DFT results

When one impact of a neutral 25 eV Ar atom on Mo(110), with half a layer of O in threefold hollows (2×1) (incident along the normal, on a line that passes 0.72 Å from O 1.1 Å above the top and 0.97 Å from Mo 0.1 Å below the top, slab at 0 K, depths below the host's highest atom, negative above it) is calculated with r2SCAN molecular dynamics (remark: one trajectory, not a mean), the rise in potential energy 311.5 fs into the simulation is 6.99 eV.
We ran rev-vdW-DF2 on the reaction cyclo[CH(SiI2)CHCHCHCH]* → (Cp)* + SiI2* on Si-terminated hexagonal MoSi2(10-11) (remark: this method missed its lab check; the surface itself rearranges) and found that its forward barrier E_a,fwd, referenced to the adsorbed reactant is 0.84 eV.
When gaseous HfCl4⁺ (doublet, cation of: hafnium tetrachloride) is calculated with ωB97X-D3(BJ), the zero-point energy is 0.127 eV, the minimum harmonic frequency ω_min is 54 cm^-1 and the highest harmonic frequency is 452 cm^-1.
We ran B2GP-PLYP-D3(BJ)//ωB97X-D3(BJ) on S⁻ formation from gaseous SiS2 by electron-induced ion-pair dissociation, leaving SiS⁺ (remark: not checked against measurements) and found that its thermochemical onset at 0 K is 11.69 eV.
We ran HSE06 on substitutional Sn on the S site in freestanding 1T-HfS2 monolayer (remark: depends on the cell's size; such values missed their lab check) and found that its (+/0) charge transition level above the VBM is 1.84 eV, its (+/0) charge transition level below the CBM is 0.34 eV, its (+1/0) transition level referenced to vacuum is -5.22 eV, its (0/−) charge transition level above the VBM is 2.27 eV, its (0/−) charge transition level below the CBM is -0.09 eV and its (0/-1) transition level referenced to vacuum is -4.79 eV.
When the reaction Sb (second layer) + Ge (top layer) → Sb (top layer) + Ge (second layer) (direct exchange between the top two layers; the two bonded atoms swap places directly, with no adatom or vacancy to help) on clean Ge(001)-2×1 (2.56 nm² cell) is calculated with rev-vdW-DF2//r2SCAN+rVV10 (remark: not checked against measurements; a bare dimer is flat rather than buckled in some state; the reference surface relaxed to a lower form), the net energy change on reaction, ΔE is -0.51 eV.
We ran r2SCAN-D4/SMD//B3LYP-D4 on the aqueous cleavage of the Al-O bond of Al(OH)2(H2O)-OSi(OH)3 (a cluster model of a silicate of Al) by oxalic acid (3 further explicit waters, etchant at 1 mol/L, a path on which the metal first binds the new group) (remark: this method missed its lab check; the change with temperature is unreliable; the metal has fewer neighbors than in many solids, so may react far more easily than its film; the metal may hold too few waters; ωB97M-V's barriers on metals are below measured ones; forms with a further bridge, which can be much lower, were left out) and found that its decadic logarithm of the Eyring–Polanyi rate per bond in s⁻¹ at 80 °C with etchant at 1 mol dm⁻³ is 4.7.
When oxygen-vacancy–nitrogen complex near the interface of an amorphous SiO2 film on amorphous InGaZnO4 (3.3 Å into the amorphous InGaZnO4 from interface 1) is calculated with TASK (remark: one site in one model; a metastable level in HSE06; includes a wider rearrangement of the stack; an unsure charge correction; its depth differs with its charge; the same calculation in HSE06 missed its lab check), the ε(+3/+2) − E_VBM, a-InGaZnO4 is 1.43 eV.
We ran HISS on an O vacancy with added NH near the a-HfO2/a-In2O3 interface (1.3 Å into the amorphous In2O3 from interface 1) (remark: one site in one model; a metastable level in HSE06; the glass itself may hold the carrier; its depth differs with its charge; the same calculation in HSE06 missed its lab check) and found that its ε(+2/+1) − E_VBM, a-In2O3 is 2.61 eV.
When the reaction [C5H4N]* + HfI4 → I* + [C5H4N]HfI3* at a full inhibitor layer of pyridine (bound by pyridine → C5H4N* + ½ H2; 4.7 per nm²), less one molecule per cell, on bare W(110) (1.48 nm² cell, gas at 10 Pa) is calculated with transition-state theory on rev-vdW-DF2//r2SCAN+rVV10 (remark: not checked against measurements; from a constrained structure, not a true saddle; the top may be a constrained point on the way into the layer; with estimated vibrations), the base-10 logarithm of the per-site net rate in s⁻¹ at 150 °C, assuming no competing reactions is -2.9, the base-10 logarithm of the per-site net rate in s⁻¹ at 250 °C, assuming no competing reactions is -3.2 and the base-10 logarithm of the per-site net rate in s⁻¹ at 350 °C, assuming no competing reactions is -4.8.
When the reaction O-SiH2(NEt2)* + H → O-SiH2(NEtCHMe)* + H2 (hydrogen abstraction by a radical; following O-H* + SiH2(NEt2)2 → O-SiH2(NEt2)* + HNEt2; the grafted Si is bonded to one O of the surface) on (101) face of α-cristobalite (SiO2) bearing 4.9 single silanols (≡Si–OH) per square nanometre (1.63 nm² cell) is calculated with HSE06-D3(BJ)//r2SCAN+rVV10 with a CCSD(T) cluster correction (remark: not checked against measurements), the energy barrier relative to the adsorbed reactants is 0.16 eV, the TS energy relative to isolated reactants is 0.31 eV, the transition-state energy relative to the adsorbed products is 0.72 eV and the overall activation energy (maximum energy increase from any state to any later state, including desorption) is 0.31 eV.
When a freestanding (0001)-oriented film of wurtzite ZnO (P63mc, 6 cation layers thick) (2×2 cell, with 2 × (F⁻ added on the positive face and H⁺ added on the negative face) per 36 Å² cell) is calculated with r2SCAN+rVV10 (remark: not checked against measurements), the surface formation energy (mean of both faces, relative to the crystal and free HF at 0 K) is 0.46 J/m^2 and the E_rel (refs. bulk P63mc WZ and free HF, 0 K) is 85.6 meV per cation.
When an N dangling bond (backed by two Si) near the interface of Si3N4 on the polar faces of Al0.25Ga0.75N (3.3 Å into the amorphous Si3N4 from interface 2, the N face, (000-1), of Al0.25Ga0.75N against Si3N4, total charge 0, reaction: N• + H2 → N-H + H) is calculated with RPBE (remark: one path at one site in one model; the released atom ends up bonded, not free; more than one step, with one saddle converged; not checked against measurements), the reverse activation energy is 1.28 eV.
We ran r2SCAN with spin–orbit coupling + Boltzmann transport with a constant relaxation time on NbNiSi (Pnma) (r2SCAN structure, axes b < a < c) (remark: the same calculation in r2SCAN missed its lab check on Hall coefficients for a constant mean free path; a component's sign depends on the scattering that is assumed) and found that its ordinary low-field Hall coefficient R_H for B ∥ a at 295 K (negative for electrons) is -5.04 ×10⁻¹⁰ m³/C, its ordinary Hall coefficient for B ∥ b and ω_cτ ≪ 1 at 295 K (R_H < 0 for electrons) is -2.11 ×10⁻¹⁰ m³/C, its low-field ordinary Hall coefficient R_H at 295 K for B ∥ c is -5.93 ×10⁻¹⁰ m³/C and its direction-averaged ordinary low-field Hall coefficient R_H at 295 K (negative for electrons) is -4.36 ×10⁻¹⁰ m³/C.
When a substitutional W atom in the top layer of Pd(100) is calculated with rev-vdW-DF2 (remark: this method missed its lab check on pure metals), the substitution energy E_sub (W on the Pd site, elemental solid reference states) is -0.37 eV and the segregation energy relative to the equivalent site 3.9 Å below the surface (negative if this site is favored) is 1.13 eV.
When decomposition of adsorbed CCHCHC(C)CHC to adsorbed CCHCHCC and adsorbed CHC on the Rh(211) surface is calculated with rev-vdW-DF2 (remark: this method missed its lab check), the forward barrier E_a,fwd, referenced to the adsorbed reactant is 1.13 eV.
When the Σ27 (115)[1-10] symmetric tilt grain boundary in fcc Ir is calculated with r²SCAN, the radius of the largest empty sphere, measured to the nearest atom center is 2.08 Å.
We ran r²SCAN on Al (Fm-3m) (in biaxial tension in (100), equal strains in the plane, free along its normal) and found that its relative volume change at 9.5% biaxial strain is 8.4 % and its relative volume change at 10% biaxial strain is 8.0 %.
We ran LAK on r2SCAN geometries on a Zn atom (bonded to 4 O; 3.26 Å from the defect) at an O vacancy (charge +2; the missing O was bonded to 2 In and 1 Zn; nearest metals In at 2.0 Å, In at 2.1 Å, Zn at 2.8 Å, Zn at 3.3 Å and Zn at 3.5 Å) in amorphous InZnO_x (In/Zn = 1/1) (remark: such values missed their lab check; a learned potential made the glass; the sign means little, as η is near 1) and found that its C_Q(⁶⁷Zn) is 18.0 MHz.
We ran r2SCAN+rVV10 on ZrO2 + 6.25 at.% Ti (cation basis), orthorhombic Pbca, antipolar (clamped to the polar phase's (001) plane at -1% biaxial strain, in its own lowest orientation, one quasi-random Zr30Ti2O64 cell) and found that its average volume per cation is 33.06 Å³ and its (σ_xx + σ_yy)/2 with z along the plane normal, tensile positive is -2.5 GPa.
We ran DD-PBE0 on an O vacancy in amorphous In-Zn oxide (In:Zn = 1:2) (156-atom sample no. 1, Fermi level at the conduction band minimum, against ½O2) (remark: a learned potential made the glass; not checked against measurements) and found that its site-minimum formation energy, charge +2 is 2.26 eV and its site-minimum formation energy, charge 0 is 2.65 eV.
When interstitial F in amorphous InGaZnO4 of low density (4.75 g/cm³) (at a site where it rests at charge -1 as a fluoride ion, with F bonded to In at 2.26 Å, In at 2.28 Å, Fermi level at the conduction band minimum, against ½F2) is calculated with HSE06 (relaxed in HSE06) (remark: a learned potential made the glass; not checked against measurements; one site in one model), the E_f (q = -1) is -3.48 eV.
When gaseous Mo(C2H4)(CO)2⁺ (doublet, cation of: dicarbonyl(ethylene)molybdenum) is calculated with ωB97X-D3(BJ) (remark: a ground state's spin is unsure), the Hirshfeld charge q(Mo) is 0.76 e, the Hirshfeld charge of the ethene ligand is 0.12 e, the q_Hirshfeld per CO ligand is 0.06 e, the Hirshfeld spin population on the Mo atom is 0.85, the Hirshfeld spin population on the ethylene ligand is 0.03 and the net spin population on each carbon monoxide ligand by Hirshfeld partitioning is 0.06.
We ran a collision-limit estimate on ωB97M-V//PBE0-D3(BJ) with Lindemann falloff on the gas-phase reaction Rh(CH2CHCHCH2)Cp → Rh(CH2CHCHCH2) + Cp (remark: not checked against measurements; unsure, as CCSD(T) disagrees) and found that its log k upper limit (base 10, k in s⁻¹) at 300 °C and 100 Pa N2 is -17.2.
We ran RPBE//r2SCAN+rVV10 on the etch step *Hf + *OH + HBr(g) → *Hf-Br + H2O(g) (HBr turning OH into H2O; once the site has reacted with 1 HBr) on clean (-111)-oriented slab of monoclinic HfO2 (1.31 nm² cell) (remark: not checked against measurements) and found that its E_ads of the reactant prior to reaction (more negative = stronger binding) is 0.10 eV and its reaction energy before product desorption, relative to the separated reactants is -0.16 eV.
When the band of the symmetric C-H stretch of CH3 bonded to C (4 modes per cell) at the reacting site after the step Hf(NEtMe)4 → Hf(NEtMe)3* + NEtMe* on bare buckled-dimer Si(100)-p(2×2) surface (1.2 nm² cell) is calculated with PBEsol (remark: not checked against measurements; the product may have lower forms), the infrared intensity I_⊥ (per cell, field perpendicular to the surface plane) is 22 km/mol.
We ran ωB97M-V//ωB97X-D3(BJ) on gaseous WOS2 (name: oxodisulfidotungsten) and found that its S 3p contribution to the orbital from which the electron is removed in vertical ionisation is 94 % and its RMS radius of the orbital vacated by vertical ionization is 2.1 Å.
We ran r2SCAN+rVV10 on the polar o-phase of Hf0.5Zr0.5O2 (Pca2₁) ((001) film at +2% biaxial strain, one quasi-random Hf16Zr16O64 cell, uniform polarization reversal with the polar and spacer layers swapping roles) (remark: not checked against measurements; the path passes a structure below both polar states) and found that its barrier height for polarization switching is 20.4 meV per formula unit.
We ran harmonic transition-state theory on r2SCAN+rVV10//rev-vdW-DF2 on surface decomposition of CH3CHCH* to CH3CCH* + H* on the Al termination of θ-CuAl2(001) (remark: the same calculation in rev-vdW-DF2 missed its lab check on barriers) and found that its decadic logarithm of the forward rate coefficient in s⁻¹ at 200 °C is 2.4, its decadic logarithm of the forward rate coefficient in s⁻¹ at 300 °C is 4.3, its decadic logarithm of the forward rate coefficient in s⁻¹ at 400 °C is 5.7 and its lg(k_rev/s⁻¹) at 300 °C, site-normalised, unit coverages is 8.0.
We ran HSE06 on r2SCAN geometries on an extra Zn atom in PSG with P:Si = 1:8 (mean over cells' lowest sites) (remark: not checked against measurements; the glass is a bond-switching model) and found that its (2+/+) charge transition level above the VBM is 3.32 eV and its (+/0) charge transition level above the VBM is 3.34 eV.
When polar orthorhombic (Pca21) ZrO2 with Be on 6.25% of the cation sites and compensating vacancies on 3.12% of the O sites (stress-free, one quasi-random Zr30Be2O62 cell, single domain, axis 1 the long one and 3 along the polarization as counted from fluorite) is calculated with r²SCAN (remark: not checked against measurements), the piezoelectric coefficient d33 is -0.7 pm/V, the piezoelectric coefficient d31 is -3.3 pm/V, the piezoelectric coefficient d32 is -2.4 pm/V, the piezoelectric coefficient d15 is -3.1 pm/V, the piezoelectric coefficient d24 is 8.2 pm/V and the film piezoelectric modulus d33,f under substrate clamping, along c is -2.36 pm/V.
We ran B2GP-PLYP-D3(BJ)//ωB97X-D3(BJ) on the gas-phase dissociative electron attachment e⁻ + CuCp(py) → Cu(py) + Cp⁻ (py: pyridine) (remark: not checked against measurements) and found that its thermochemical onset at 0 K is 1.60 eV.